Simulation summary

[r2SCAN+rVV10] α-cristobalite SiO2(101) with 4.9 single silanols per nm², band of the O-H stretch of OH bonded to Si (3 modes per cell) at the reacting site before the step O-H* + Hf(OMe)4 → O-Hf(OMe)3* + MeOH, 1.6 nm² cell: average length of the stretching bonds = 0.964 Å, Cartesian force constant of the bonded pair projected onto the bond axis = 48.9 eV/Å²